PBE predicts that cubic KSrIn3P4 (P-43m) (remark: doubtful) has a harmonic average of the effective mass of holes over crystal directions of 4.247 m0.
PBE gives tetragonal TaVO5 (I4mm) (remark: doubtful: it includes the strain energy of another functional's geometry) a heat of formation of -2.4 eV per atom.
r2SCAN+rVV10 predicts that trigonal Ge2BiGaTe5 (P3m1) has a heat of formation of -0.1 eV per atom.
HSE06 predicts that cubic boron arsenide (F-43m) has a calculated band gap of 1.9 eV. Experimentally, BAs (F-43m) has a band gap of 1.82 eV (zincblende).